First-principles data

We ran r2SCAN+rVV10 on Sc2Mn2Se5 (C2/m, no. 12) and found that its enthalpy of formation is -1.47 eV per atom. When Cu8PdNi3Mn4 (P4/mmm, no. 123) is calculated with r2SCAN, the total magnetic moment per atom is 0.00 μ_B/atom. When Sb2O5 (C2/c, no. 15) (spin polarization neglected) is calculated with r2SCAN+rVV10, the enthalpy of formation is -1.49 eV per atom. Experimentally, Sb2O5 (C2/c) has a formation enthalpy of -230 kcal/mol (298 K). We ran r2SCAN on Ti2AlAgO6 (P21/m, no. 11) and found that its volume is 11.6 Å^3/atom. We ran r2SCAN on MoW2N5 (P31m, no. 157) and found that its calculated VBM–CBM gap is 0.00 eV. When IrCo2B (Cmcm, no. 63) is calculated with r2SCAN, the enthalpy of formation is -0.12 eV per atom. We ran r2SCAN on Al5C4 (R3m, no. 160) (spin polarization neglected) and found that its calculated VBM–CBM gap is 0.00 eV. We ran r2SCAN on MgCN2 (I-42d, no. 122) and found that its elastic shear modulus is 138 GPa and its elastic modulus (E) is 351 GPa. When Sn2AuSiAs3 (R3m, no. 160) is calculated with r2SCAN+rVV10, the enthalpy of formation is 0.04 eV per atom. We ran r2SCAN on MgBe12C5N2 (R-3m) and found that its enthalpy of formation is -0.51 eV per atom. When NbTa2O8 (C2, no. 5) is calculated with r2SCAN, the enthalpy of formation is -2.84 eV per atom. We ran r2SCAN+rVV10 on Bi3LaO6 (P1, no. 1) and found that its calculated density is 8.21 g/cm3, its signed distance to the hull of all other phases (positive above) is 47 meV per atom and its cohesive energy of the solid is 4.83 eV per atom.